Calculations on monoclinic P21/c ZrO$_{2}$ co-doped with Sc (6.25%) and Ta (6.25%) on the cation sublattice (fully relaxed, single Zr$_{28}$Sc$_{2}$Ta$_{2}$O$_{64}$ SQS) with r2SCAN (remark: not checked against measurements) yield a theoretical band gap (counting any defect levels) of 4.0 eV. Calculations on an ordered monolayer of the phosphonic acid C18H39O3P (R-PO(OH)2 → RPO3H* + H*, R = octadecyl, H* on a surface anion) on bare m-HfO$_{2}$(001) surface (coverage 3.79 molecules nm⁻², 1 per surface cell) with optB88-vdW on rev-vdW-DF2 geometries (remark: this kind of calculation missed its lab check; such changes were mostly too negative) yield a change in work function on coating (the step in the vacuum level, with no band bending) of -1.55 eV. With r2SCAN, we obtain for an O atom (bonded to 1 Ga and 3 Zn; 3.94 Å from the defect) at interstitial H (charge +1; as a hydroxyl; nearest metals Ga at 2.3 Å, Zn at 2.5 Å, Zn at 2.6 Å, Ga at 2.6 Å and Zn at 2.8 Å) in amorphous InGaZnO$_{4}$ quenched at 270 K/ps (remark: such values missed their lab check; a learned potential made the glass; includes a lasting rearrangement of the glass) a quadrupole coupling C_Q of ¹⁷O of -2.91 MHz and a field-gradient asymmetry η of 0.88. Calculations on intact adsorbed trisilylamine on dried amorphous SiO2, with strained, exposed Si and 1.4 free OH per nm² (coverage 0.69 per nm²) with r2SCAN on r2SCAN+rVV10 geometries (remark: one small patch, and a learned potential made the glass; the surface is metastable, as it has a lower form; at best metastable, as a reacted form is lower) yield a shift of the vacuum level by the adsorbate (relative to the adsorbate-free surface) of -0.71 eV. With harmonic transition-state theory on r2SCAN+rVV10//rev-vdW-DF2, we obtain for H transfer from NH$_{3}$* to hfac* to form Hhfac* and NH$_{2}$* on the Ru(0001) surface (Hhfac: hexafluoroacetylacetone (enol), hfac: hexafluoroacetylacetonate) (remark: the same calculation in rev-vdW-DF2 missed its lab check on barriers) a log10 of the backward rate constant in s⁻¹ (300 °C, per site at unit coverages) of 8.4. Calculations on anatase TiO$_{2}$ co-doped with 2 Ta on Ti and 2 N on O sites per 8 formula units (lowest-energy configuration in the search, zero-stress geometry, symmetry P2221, a ≤ b along the parent anatase axes, single-domain crystal at constant strain, 0 K) with PBEsol (remark: the same calculation in r2SCAN+rVV10 missed its lab check) yield a mean static permittivity of 54.5, a static permittivity along a of 67.5, a static permittivity along b of 67.5 and a static permittivity along c of 28.3. Calculations on the aqueous equilibrium [Ti(OH)4(H2O)2] + C2H5NO2 ⇌ [Ti(C2H4NO2)(OH)3(H2O)] + 2 H2O (ligand, in any protonation state: glycinate) with DLPNO-CCSD(T)/CBS//B3LYP-D4 plus ωB97M-V/SMD solvation with no outer waters (remark: not checked against measurements, and ωB97M-V/SMD's mean absolute error on binding constants is 8.1 log units) yield a log10 of the equilibrium constant at 25 °C of 9.7. Calculations on the reaction cyclo[CH(SiH)CHCHCHCH]* → cyclo[CH(Si)CHCHCHCH]* + H* on Si-terminated NbSi$_{2}$(10-12) with optB88-vdW//rev-vdW-DF2 (remark: the same calculation in rev-vdW-DF2 missed its lab check) yield an activation barrier from the adsorbed reactant of 0.03 eV. With rev-vdW-DF2, we obtain for the reaction MoOF4(g) + 1/2 (CH3)2NNH2(g) → Mo(s) + CO(g) + 1/2 N2(g) + 4 HF(g) (remark: this method missed its lab check, putting depositions too far uphill) an electronic reaction energy of 3.15 eV, a reaction free energy with each gas at 1 bar (200 °C) of 0.23 eV, a reaction free energy with each gas at 1 bar (300 °C) of -0.33 eV and a reaction free energy with each gas at 1 bar (400 °C) of -0.89 eV. With r2SCAN on r2SCAN+rVV10 geometries, we obtain for an N atom (in N2, which has no bond to the surface; bonded to N; accepting an H bond from O; one of 2 alike) of reacted N2O (split into N2 (with no bond to the surface) and O (on Ti)) on O/TiN(111) (1 ML in bulk-continuation N sites, 1/3 of the O present as OH) (1.08 nm⁻² coverage) (remark: an idealized termination; other products may be lower; a charge-transfer final state, so the main line may lie higher) a Bader charge of N (with the core hole, counting its charge) of -0.73 e and an adsorbate's gain of Bader electrons with the core hole (which overstates the charge transfer) of 0.95. Calculations on an In atom (bonded to 5 O; to 6 O without the defect; 3.90 Å from the defect) at interstitial H (charge -1; as H on metal; nearest metals In at 1.8 Å, In at 1.9 Å, Zn at 2.9 Å, In at 3.0 Å and Zn at 3.4 Å) in amorphous ternary oxide containing indium and zinc in a mole ratio of 2 to 1 with r2SCAN (remark: not checked against measurements; a learned potential made the glass; usually not the lowest form at this charge; without the cell's charged background, about 0.2 eV higher per unit of positive charge; with the core hole its sign may differ) yield an initial-state In 1s binding-energy shift (relative to its element's mean in the defect-free film) of -0.47 eV and an initial-state In 1s binding-energy shift (relative to the same atom without the defect) of -0.02 eV. With PBEsol ΔSCF on r2SCAN+rVV10 geometries, we obtain for a C atom (bonded to 3 H and C; one of 2 alike) of gaseous ethane (C2H6) (free molecule) a core-level C 1s binding energy (from the vacuum level, calibrated to one measured line) of 290.76 eV and a core-level C 1s binding-energy shift (relative to C bonded to 4 H in gaseous CH4) of -0.08 eV.